compound; symmetry; functional; bulk modulus K [GPa]
WMoO4; I41md; r2SCAN+U; 230